DFT results

Compound	Space group	Case	Theory	Remark	Result
amorphous Ga-Zn oxide (Ga:Zn = 2:1)	-	Zn atom (with a share of the trapped electrons; neighbours O at 1.91 and 1.96 Å; nearest metal Ga at 2.32 Å; 1.83 Å from the defect) at an O vacancy holding one H (charge -1; as H on metal; the missing O was bonded to 2 Ga and 1 Zn; nearest metals Ga at 1.4 Å, Zn at 1.8 Å, Ga at 2.2 Å, Ga at 3.1 Å and Ga at 3.2 Å)	r²SCAN	such values missed their lab check; a learned potential made the glass; metals trap two of the electrons	quadrupole coupling C_Q of ⁶⁷Zn 44.6 MHz; field-gradient asymmetry η 0.52
cubic NiSi2	Fm-3m	tungsten–vacancy complex (W_i–V_Si), in a hole beside the vacant site	RPBE + defect scattering theory	not checked against measurements; the real crystal may never be dilute in its defects	residual resistivity in the dilute limit 27.5 μΩ cm per at.%
otherwise clean GaAs(110)	-	reaction SiH3* → SiH2* + H* (decomposition of an adsorbed fragment; the group's H moves to a surface Ga atom that is two bonds from its site, and its Si atom bonds to a surface As atom that is three or more bonds from its site) at two bonded surface atoms (Ga-SiH3 and As-H), 1.35 nm² cell	transition-state theory on RPBE//r2SCAN+rVV10	r2SCAN+rVV10 missed its lab check on barriers	log10 of the rate constant of crossing the barrier in s⁻¹ (400 °C) 4.0; log10 of the rate constant of crossing the barrier in s⁻¹ (550 °C) 5.4; log10 of the rate constant of crossing the barrier in s⁻¹ (700 °C) 6.4
orthorhombic TiSi2	Cmcm	freestanding NW (wire axis ∥ [100], D = 0.78 nm), wire stoichiometry Ti4Si8, 12 atoms in the 1D unit cell, temperature 300 K, axial current flow	RPBE on rescaled r2SCAN geometries	not checked against measurements	ballistic conductance (Fermi level shifted by -0.2 eV) 2.43 G₀; ballistic conductance (Fermi level shifted by -0.1 eV) 2.94 G₀; ballistic conductance (Fermi level shifted by +0.1 eV) 3.14 G₀; ballistic conductance (Fermi level shifted by +0.2 eV) 3.62 G₀